DFT results

Task: estimate the HSE result for aluminum-site silicon (9-fold site) in trigonal La-Ni-Al compound La₃NiAl₅ (P31m, trigonal) (on 1 of 15 sublattice sites).
Answer: DOS near EF (about ±0.4 eV) 0.415 states/eV per atom

Task: estimate the r²SCAN result for a neutral O vacancy (next to 1 As and 2 Co) in CoAsO4 (Pnc2) (48-atom cell, from the pure elements).
Answer: formation energy 3.57 eV

Task: estimate the PET-MAD-S 1.6+D3(BJ) (machine-learned potential) result for KClF6 (R-3).
Answer: single-crystal elastic constant C44 11.30 GPa, Poisson's ratio (Hill) 0.233, aggregate compressional wave velocity VP 3.827 km/s, transverse sound velocity vt of the polycrystalline aggregate 2.259 km/s and Debye temperature from elastic constants 312.9 K

Task: estimate the optPBE-vdW result for neutral antisite gallium on the antimony sublattice in rhombohedral gallium antimonide (GaSb) (R3̄m, rhombohedral) (gallium-rich, 28 atoms/cell).
Answer: formation energy 0.55 eV